DFT results

We ran LDA on SbNbTe<sub>4</sub> in No. 187 and found that its heat of formation is -0.16 eV atom⁻¹. When HgSiNP in No. 156 is calculated with MACE-MPA-0 (machine-learned potential), the heat of formation is 0.09 eV atom⁻¹. When GaInSe<sub>2</sub> in No. 186 is calculated with r2SCAN+rVV10, the heat of formation is -0.64 eV atom⁻¹. When In<sub>5</sub>PAs<sub>4</sub> in No. 119 is calculated with PET-MAD-S 1.6 (machine-learned potential), the heat of formation is -0.38 eV atom⁻¹.